DFT results

LAK on r²SCAN geometries run on amorphous InGaZnO4 with a low mass density of 4.75 g cm⁻³, In atom (bonded to 5 O; 3.38 Å from the defect) at an O vacancy (charge 0; the missing O was bonded to 2 In and 1 Ga; nearest metals In at 1.5 Å, Ga at 1.9 Å, Zn at 3.0 Å, In at 3.1 Å and Ga at 3.4 Å) (remark: such values missed their lab check, which had only other elements; a learned potential made the glass; includes a lasting rearrangement of the glass) finished: ¹¹⁵In quadrupole coupling C_Q (eQV_zz/h) = -90 MHz
r²SCAN+rVV10 run on a-SiO2 (4.1 OH/nm²), reaction O-H* + MoCl5 → O-MoCl4* + HCl at a full inhibitor layer of benzotriazole (bound by benzotriazole + OH* → C6H4N3* + H2O; 2.1 per nm²), less one molecule per cell,, 1.45 nm² cell (remark: one patch of a glass that a learned potential made; the reference layer relaxed to a lower form; the slab has a lower form) finished: transition-state Bader charge of the reacting Mo atom = 2.20 e, transition-state Bader charge of the reacting Cl atom = -0.49 e